- YbPd(110) (Pm$\bar{3}$m) contact on lead sulfide (110) (Fm$\bar{3}$m): r²SCAN+rVV10 with HSE06 band edges (remark: this method failed a lab check: a barrier's change between two metals on one substrate) Schottky barrier to the valence band 0.69 eV
- Ti$_{2}$AlC(0001) (P6$_{3}$/mmc) on a nickel arsenide (10$\bar{1}$1) (P6$_{3}$/mmc) substrate: r²SCAN+rVV10 W$_{sep}$ 4.49 J/m2, closest atomic contact across the interface 2.46 Å, work function difference (Ti$_{2}$AlC minus NiAs) -0.24 eV
- ytterbium(110) (Fm$\bar{3}$m) on a Ti$_{6}$Ge$_{5}$(010) (Ibam) substrate: r²SCAN+rVV10 W$_{sep}$ 2.06 J/m2, closest atomic contact across the interface 2.85 Å, work function difference (Yb minus Ti$_{6}$Ge$_{5}$) -1.18 eV
- nickel(II) sulfide (02$\bar{2}$1) (R3m) on a tetrairon nitride (110) (Pm$\bar{3}$m) substrate: r²SCAN+rVV10 W$_{sep}$ 2.56 J/m2, closest atomic contact across the interface 2.25 Å, work function difference (NiS minus Fe$_{4}$N) 1.33 eV
- alumina with a BaTa overlayer: r2SCAN (remark: a learned potential made the glass; this method failed a lab check: effective work function on HfO₂) effective work function of the metal on the dielectric 3.258 eV
- Pm-3m Ca3SnO(100) on Pnma NdBO3(101): r²SCAN+rVV10 with HSE06 band edges (remark: 4f levels left out) valence-band edge of Ca$_{3}$SnO above that of NdBO$_{3}$ 5.56 eV, conduction-band edge of Ca$_{3}$SnO above that of NdBO$_{3}$ -0.62 eV
- Fm-3m Pd(110) on Pnma LaYO3(100): r²SCAN+rVV10 (remark: this method failed a lab check: work of separation) W$_{sep}$ 1.62 J/m2
- copper(111) (Fm$\bar{3}$m) contact on carbon(111) (Fd$\bar{3}$m): r²SCAN+rVV10 with HSE06 band edges (remark: this method failed a lab check: a barrier's change between two metals on one substrate) Schottky barrier to the conduction band 4.53 eV, Schottky barrier to the valence band 0.78 eV; vs observed: Cu on C (diamond): Schottky barrier for holes 1.5 eV (film, (100) face, 298 to 973 K, B-doped about 1e17 cm-3, I-V thermionic emission fit)
- alumina with a Ru$_{3}$W overlayer: r²SCAN with HSE06 band edges (remark: a learned potential made the glass; doubtful) Schottky barrier to the valence band 3.899 eV
- molybdenum diphosphide (111) (Cmc2$_{1}$) on an YPd$_{3}$(110) (Pm$\bar{3}$m) substrate: r²SCAN+rVV10 W$_{sep}$ 2.98 J/m2, closest atomic contact across the interface 2.22 Å, work function difference (MoP$_{2}$ minus YPd$_{3}$) 0.40 eV
- palladium diantimonide (100) (Pa$\bar{3}$) contact on barium sulfide (100) (Fm$\bar{3}$m): r²SCAN+rVV10 with HSE06 band edges (remark: this method failed a lab check: a barrier's change between two metals on one substrate) Schottky barrier to the conduction band 0.77 eV, Schottky barrier to the valence band 2.30 eV
- ZrSi on Si(110), with segregated Sn: r2SCAN γ$_{int}$ 1.41 J/m2
- anatase-type titanium dioxide (001)–aluminum(001) interface: r²SCAN+rVV10 interlayer distance at the interface 1.62 Å
- interstitial bromine at the interface of germanium grown on (110)-oriented silicon, 2D concentration of 1.59×10¹⁴ atoms per cm²: HSE06 (remark: another sort of site lies lower) energy of an interstitial in bulk Si relative to the main interface site 0.24 eV, substitutional impurity energy in the second atomic plane of germanium, referenced to the principal interface site -0.30 eV, energy of an interstitial at the interface relative to the main interface site 0.00 eV, energy of an interstitial in bulk Ge relative to the main interface site 0.04 eV
- alumina with a crystalline MoPt overlayer, with 7 O/nm² at the interface: r2SCAN (remark: a learned potential made the glass) electrode work function (WF) after interface cleavage 5.728 eV, work of separation W$_{sep}$ without relaxation 2.056 J/m2
- dicalcium stannide (001) (Pnma) on an AgScSe$_{2}$(10$\bar{1}$4) (P$\bar{3}$m1) substrate: r²SCAN+rVV10 W$_{sep}$ 1.36 J/m2, closest atomic contact across the interface 2.78 Å, interface dipole barrier -1.27 eV